Calculated properties

- Zr on amorphous ZrO2: r²SCAN (remark: a learned potential made the glass) electrode work function (WF) after interface cleavage 3.427 eV, unrelaxed Wad 4.237 J m⁻²
- BiF₃(010) [Pnma] covered by BeS(100) [F4̄3m]: r²SCAN+rVV10 with HSE06 band edges hole barrier from BeS into BiF₃ 2.69 eV